Computed values

monoclinic zirconium dioxide, germanium-nitrogen pair (Ge_Zr–N_O), defect charge +1, O site with CN = 3, C1 point symmetry by RPBE at r2SCAN's lattice => N–O bond length at the defect 1.494 angstrom
rhombohedral LaAlO3 [R-3c], N on O's site next to a vacancy of O, charge +3, C1 symmetry by RPBE at r2SCAN's lattice => N–O bond length at the defect 1.643 angstrom